DFT results

| Formula | Space group | Case | Method | Energy relative to the unstrained cell [meV/atom] | Mean in-plane stress, positive in tension [GPa] |
|---|---|---|---|---|---|
| Ru2SnSeS2 | Pc | +1% biaxial strain in the (010) plane | SevenNet-0+D3(BJ) (machine-learned potential) | 1.162 | 1.065 |